DFT results

BeGaB (F-43m)
functional: DFT (PBEsol)
polycrystalline Poisson's ratio ν (Hill average): 0.203
longitudinal wave speed c<sub>L</sub> in a polycrystal: 7.711 km s⁻¹
transverse sound velocity v<sub>t</sub> of the polycrystalline aggregate: 4.709 km s⁻¹
Debye temperature from elastic constants: 714.4 K

Zr<sub>3</sub>SeS<sub>5</sub> (R3)
functional: optB88-vdW
V/N: 23 Å^3/atom